Calculated properties

According to r2SCAN+rVV10, the reaction HfCp(NMe2)3 → C11H22HfN3* + H* (by C-H scission; HfCp(NMe2)3 = (cyclopentadienyl)tris(dimethylamido)hafnium) at a full inhibitor layer of trichloro(propyl)silane (bound by Si(nPr)Cl3 → SiC3H7* + 3 Cl*; 1.3 per nm²), less one molecule per cell, on clean (110) facet of W (1.48 nm² of surface per supercell) (remark: an unconfirmed saddle; the inhibitors move aside, over an unknown barrier) has a Bader partial charge on the reacting W atom in the transition-state structure of 0.20 e, a Bader partial charge on the reacting C atom in the transition-state structure of 0.12 e and a Bader partial charge on the reacting H atom in the transition-state structure of -0.17 e.